| compound | case | theory | remark | result |
|---|---|---|---|---|
| amorphous oxide with a metal composition of In:Ga:Zn = 2:3:1 | Ga atom (neighbours O at 1.81, 1.85 and 1.85 Å; nearest metal In at 2.97 Å; 1.63 Å from the defect) at an O vacancy with one H 2.3 Å away (charge 0; as H on metal; the missing O was bonded to 2 In and 1 Ga; the metals nearest to the vacant site are Ga at 1.6 Å, In at 1.9 Å, In at 3.3 Å, In at 3.4 Å and Ga at 3.6 Å) | r2SCAN | not checked against measurements; a learned potential made the glass; this method's Ga and In couplings were 30 to 70% too small in two measured radicals; the isotropic part lacks core polarization; this form is never the stable one in HSE06 | ⁶⁹Ga isotropic hyperfine coupling constant 950 MHz; smallest-magnitude principal component of the ⁶⁹Ga HFC tensor 892 MHz; intermediate-magnitude principal value of the ⁶⁹Ga hyperfine tensor 898 MHz; largest-magnitude principal value of the ⁶⁹Ga hyperfine tensor 1060 MHz |
| a-Al2O3-coated a-In3GaZn2O8 | Zn atom (bonded to 4 O at 1.92 to 2.20 Å; 2.9 Å from the defect's centre; 1.8 Å into the amorphous In3GaZn2O8 from the interface) at an In vacancy with added H (charge 0; 1.7 Å into the amorphous In3GaZn2O8 from the interface) in a stack | HSE06 | one small model of the interface | q_Zn (IAO, ground state) 1.52 e |